[PBEsol] wurtzite SiC, +1.6% equibiaxial strain in (10-10), other strain components zero: mean distance to the nearest neighbour = 1.898 Å, shortest distance from Si to its first shell of neighbours = 1.898 Å, longest distance from Si to its first shell of neighbours = 1.927 Å
[PBE] Sc2AlN3 in I4/mmm, +2.4% biaxial strain in the (110) plane, other dimensions held: mean distance to the nearest neighbour = 2.139 Å, shortest distance from Al to its first shell of neighbours = 2.122 Å, longest distance from Al to its first shell of neighbours = 2.263 Å
[PBEsol] Ti2NbVN4 in R3m, #160, +3% equibiaxial strain in (10-10), other strain components zero: mean distance to the nearest neighbour = 2.109 Å, shortest distance from N to its first shell of neighbours = 2.065 Å, longest distance from N to its first shell of neighbours = 2.234 Å
[PBEsol] Lu2AsPO8 in I-4m2, #119, +1.6% equibiaxial strain in (100), other strain components zero: mean distance to the nearest neighbour = 1.736 Å, shortest distance from Lu to its first shell of neighbours = 2.191 Å, longest distance from Lu to its first shell of neighbours = 2.416 Å
[PBEsol] In2Al4PAs5 in P3m1, +1.8% shear strain between [1-100] and [11-20]: mean distance to the nearest neighbour = 2.652 Å, shortest distance from Al to its first shell of neighbours = 2.569 Å, longest distance from Al to its first shell of neighbours = 3.242 Å
[PBE] NbZr2O6 in Immm, #71, -2.4% equibiaxial strain in (001), other strain components zero: mean distance to the nearest neighbour = 2.148 Å, shortest distance from O to its first shell of neighbours = 2.132 Å, longest distance from O to its first shell of neighbours = 2.521 Å
[PBEsol] LaY3O6 in R3, +2.4% biaxial strain in the (0001) plane, other dimensions held: mean distance to the nearest neighbour = 2.285 Å, shortest distance from Y to its first shell of neighbours = 2.265 Å, longest distance from Y to its first shell of neighbours = 2.351 Å
[PBEsol] CuZn3Sn2 in Pmm2, #25, +1.5% equibiaxial strain in (100), other strain components zero: mean distance to the nearest neighbour = 2.601 Å, shortest distance from Cu to its first shell of neighbours = 2.445 Å, longest distance from Cu to its first shell of neighbours = 2.903 Å
[PBE] Zr3CN2 in C2/m, #12, shear strain of +1.8% between the [001] and [010] directions: mean distance to the nearest neighbour = 2.295 Å, shortest distance from Zr to its first shell of neighbours = 2.285 Å, longest distance from Zr to its first shell of neighbours = 2.363 Å
[PBE] NaInO2 in R-3m, #166, +2.4% equibiaxial strain in (0001), other strain components zero: mean distance to the nearest neighbour = 2.328 Å, shortest distance from O to its first shell of neighbours = 2.264 Å, longest distance from O to its first shell of neighbours = 2.521 Å
[PBE] Ca2TiNbO6 in P4/mmm, #123, fixed Sr2TiNbO6 cell: mean distance to the nearest neighbour = 2.135 Å, mean distance from the Ca site to its 12 nearest neighbours = 2.835 Å
[LDA] ReBiO4 in Cmcm, #63, under uniaxial strain of -3% in the [001] direction, other dimensions fixed: mean distance to the nearest neighbour = 1.979 Å, shortest distance from Re to its first shell of neighbours = 1.851 Å, longest distance from Re to its first shell of neighbours = 1.996 Å